Calculated properties

Q: What does G0W0 with spin-orbit coupling give for Bi$_{2}$RbSe$_{4}$Tl in R$\bar{3}$m?
A: The computed VBM–CBM gap is 0.68 eV.

Task: estimate the r2SCAN meta-GGA result for Hg$_{2}$Mg$_{4}$O$_{3}$ in P$\bar{3}$m1.
Answer: computed VBM–CBM gap 0.00 eV

Q: What does HSE06 hybrid DFT give for AlBr$_{8}$Pa in Pm?
A: The computed VBM–CBM gap is 3.18 eV.

Q: What does HSE06 hybrid DFT give for Al5As3S3 in P3m1?
A: The computed VBM–CBM gap is 0.00 eV.

Q: What does HSE06 hybrid DFT give for Hf$_{4}$La$_{3}$O$_{24}$RbTa$_{2}$Te$_{2}$ in P$\bar{3}$?
A: The computed VBM–CBM gap is 4.94 eV.

Q: What does r2SCAN meta-GGA give for Ni34Zn12N11 in Amm2?
A: The computed VBM–CBM gap is 0.00 eV.

Task: estimate the HSE06 hybrid DFT result for GaSbO4 in P21/c.
Answer: computed VBM–CBM gap 3.16 eV

Q: What does HSE06 hybrid DFT give for KLa$_{2}$SbTe$_{2}$ in P$\bar{3}$m1?
A: The computed VBM–CBM gap is 1.03 eV.